{"formula": "In3AlAs4", "sg": "P3m1", "xc": "r²SCAN", "density [g/cm³]": 5.157, "mean distance to the nearest neighbour [Å]": 2.570, "lattice constant a [Å]": 4.231, "lattice constant c [Å]": 13.94, "mean distance from the As site to its 4 nearest neighbours [Å]": 2.600}
{"formula": "Al₂AsBa₂P₃Sr", "sg": "No. 8", "xc": "r²SCAN", "density [g/cm³]": 4.003, "mean distance to the nearest neighbour [Å]": 2.652, "lattice constant a [Å]": 16.12, "lattice constant b [Å]": 4.101, "lattice constant c [Å]": 7.872, "β of the conventional cell [°]": 111.4}
{"formula": "Al₄BPSb₄", "sg": "No. 160", "xc": "r²SCAN", "density [g/cm³]": 4.173, "mean distance to the nearest neighbour [Å]": 2.469, "lattice constant a [Å]": 4.137, "lattice constant c [Å]": 51.29, "mean distance from the B site to its 4 nearest neighbours [Å]": 2.440}
{"formula": "CaSiZn", "sg": "No. 74", "xc": "GGA-PBEsol", "density [g/cm³]": 4.087, "mean distance to the nearest neighbour [Å]": 2.799, "lattice constant a [Å]": 5.221, "lattice constant b [Å]": 5.479, "lattice constant c [Å]": 7.586, "mean distance from the Zn site to its 6 nearest neighbours [Å]": 2.656}
{"formula": "Ti₃W₄", "sg": "No. 160", "xc": "r²SCAN", "density [g/cm³]": 13.04, "mean distance to the nearest neighbour [Å]": 2.662, "lattice constant a [Å]": 4.506, "lattice constant c [Å]": 19.11, "mean distance from the Ti site to its 8 nearest neighbours [Å]": 2.765}
{"formula": "N₆PTaZn₄", "sg": "No. 8", "xc": "HSE", "density [g/cm³]": 6.660, "mean distance to the nearest neighbour [Å]": 1.829, "lattice constant a [Å]": 5.584, "lattice constant b [Å]": 9.541, "lattice constant c [Å]": 5.219, "β of the conventional cell [°]": 90.31}
{"formula": "CaNbO₃", "sg": "No. 140", "xc": "r²SCAN", "density [g/cm³]": 4.862, "mean distance to the nearest neighbour [Å]": 2.112, "lattice constant a [Å]": 5.536, "lattice constant c [Å]": 8.066, "mean distance from the Ca site to its 12 nearest neighbours [Å]": 2.812}
{"formula": "AlCuPt₂", "sg": "No. 139", "xc": "r²SCAN", "density [g/cm³]": 14.49, "mean distance to the nearest neighbour [Å]": 2.637, "lattice constant a [Å]": 4.009, "lattice constant c [Å]": 6.854, "shortest distance from Pt to another atom [Å]": 2.637}
{"formula": "Mg3HfZr2Ir3Al3", "sg": "Imm2", "xc": "HSE", "density [g/cm³]": 9.233, "mean distance to the nearest neighbour [Å]": 2.763, "lattice constant a [Å]": 4.523, "lattice constant b [Å]": 13.57, "lattice constant c [Å]": 6.397, "mean distance from Zr to its 8 nearest neighbours [Å]": 2.771}
{"formula": "rock-salt PbSe", "sg": "Fm-3m", "case": "-1% biaxial strain in the (110) plane", "experiment": "unstrained PbSe (clausthalite, Fm-3m): density 8.1 g/cm³ (288 K)", "xc": "r2SCAN+rVV10", "density [g/cm³]": 8.314, "mean distance to the nearest neighbour [Å]": 3.039, "shortest distance from Pb to its first shell of neighbours [Å]": 3.039, "longest distance from Pb to its first shell of neighbours [Å]": 3.067, "strain normal to the (110) plane [%]": 0.759}
{"formula": "Ag₂BePbSe₄", "sg": "No. 82", "xc": "r²SCAN", "density [g/cm³]": 6.144, "mean distance to the nearest neighbour [Å]": 2.397, "lattice constant a [Å]": 6.000, "lattice constant c [Å]": 11.23, "mean distance from the Pb site to its 4 nearest neighbours [Å]": 2.687}
{"formula": "GeO₈Ti₃", "sg": "No. 21", "xc": "r²SCAN", "density [g/cm³]": 4.238, "mean distance to the nearest neighbour [Å]": 1.909, "lattice constant a [Å]": 5.307, "lattice constant b [Å]": 9.580, "lattice constant c [Å]": 5.306, "mean distance from Ti to its 6 nearest neighbours [Å]": 1.954}
{"formula": "AuCuSb₂Sn₂", "sg": "No. 115", "xc": "r²SCAN", "density [g/cm³]": 8.333, "mean distance to the nearest neighbour [Å]": 2.853, "mean distance from Au to its 8 nearest neighbours [Å]": 2.929, "mean distance from Cu to its 8 nearest neighbours [Å]": 2.841}
{"formula": "Y2LaGaN", "sg": "P4/mmm", "xc": "r²SCAN", "density [g/cm³]": 5.789, "mean distance to the nearest neighbour [Å]": 2.614, "lattice constant a [Å]": 4.785, "lattice constant c [Å]": 5.016, "mean distance from the La site to its 2 nearest neighbours [Å]": 2.508}
{"formula": "IrNbW₂", "sg": "No. 40", "xc": "r²SCAN", "density [g/cm³]": 16.94, "mean distance to the nearest neighbour [Å]": 2.587, "lattice constant a [Å]": 5.045, "lattice constant b [Å]": 7.146, "lattice constant c [Å]": 7.101, "mean distance from the W site to its 14 nearest neighbours [Å]": 2.927}
{"formula": "MoSe₂Te₂W", "sg": "No. 156", "xc": "r2SCAN+rVV10", "density [g/cm³]": 8.338, "mean distance to the nearest neighbour [Å]": 2.601, "lattice constant a [Å]": 3.419, "lattice constant c [Å]": 13.63, "mean distance from the Mo site to its 6 nearest neighbours [Å]": 2.627}
{"formula": "Ba₃O₆Pd₂Ra", "sg": "No. 5", "xc": "r²SCAN", "density [g/cm³]": 7.338, "mean distance to the nearest neighbour [Å]": 2.266, "lattice constant a [Å]": 5.661, "lattice constant b [Å]": 13.39, "lattice constant c [Å]": 5.661, "β of the conventional cell [°]": 93.11}
{"formula": "AsBaO₆Os", "sg": "No. 149", "xc": "r²SCAN", "remark": "not the ground state", "density [g/cm³]": 6.347, "mean distance to the nearest neighbour [Å]": 1.957, "lattice constant a [Å]": 5.098, "lattice constant c [Å]": 5.795}
{"formula": "Ti2NbFe2Pd", "sg": "I4/mmm", "xc": "r²SCAN", "density [g/cm³]": 8.057, "mean distance to the nearest neighbour [Å]": 2.593, "lattice constant a [Å]": 4.068, "lattice constant c [Å]": 20.26, "mean distance from Ti to its 8 nearest neighbours [Å]": 2.616, "mean distance from Nb to its 8 nearest neighbours [Å]": 2.714}
{"formula": "AuGeP2", "sg": "I-42d", "xc": "r²SCAN", "density [g/cm³]": 6.644, "mean distance to the nearest neighbour [Å]": 2.367, "lattice constant a [Å]": 5.566, "lattice constant c [Å]": 10.70, "mean distance from the Au site to its 4 nearest neighbours [Å]": 2.406}
{"formula": "S", "sg": "Cmcm", "experiment": "S (S8 molecular solid, Fddd): density 2.07 g/cm³ (298 K)", "xc": "r2SCAN+D3(BJ)", "density [g/cm³]": 2.230, "mean distance to the nearest neighbour [Å]": 1.881, "lattice constant a [Å]": 9.512, "lattice constant b [Å]": 5.196, "lattice constant c [Å]": 3.864, "mean distance from the S site to its first shell of neighbours [Å]": 1.881}
{"formula": "Pt₂S₂SeSnTe₃", "sg": "No. 8", "xc": "r2SCAN+D3(BJ)", "density [g/cm³]": 7.771, "mean distance to the nearest neighbour [Å]": 2.530, "lattice constant a [Å]": 13.17, "lattice constant b [Å]": 3.883, "lattice constant c [Å]": 8.813, "β of the conventional cell [°]": 101.1}
{"formula": "MgNi₆W₂Zn₃", "sg": "No. 107", "xc": "r²SCAN", "density [g/cm³]": 10.53, "mean distance to the nearest neighbour [Å]": 2.536, "lattice constant a [Å]": 3.784, "lattice constant c [Å]": 20.71, "mean distance from Zn to its 12 nearest neighbours [Å]": 2.574, "mean distance from Mg to its 12 nearest neighbours [Å]": 2.612}
{"formula": "AgCNb₂", "sg": "No. 166", "xc": "r²SCAN", "density [g/cm³]": 8.347, "mean distance to the nearest neighbour [Å]": 2.373, "lattice constant a [Å]": 3.135, "lattice constant c [Å]": 21.43, "mean distance from the Ag site to its 12 nearest neighbours [Å]": 3.062}